Simulation summary

Calculations on Al<sub>2</sub>PN in No. 115 with LAK (remark: doubtful: it includes the strain energy of another functional's geometry) yield an energy relative to the composition-weighted average of AlP and AlN in their F-43m forms of 331.4 meV/atom.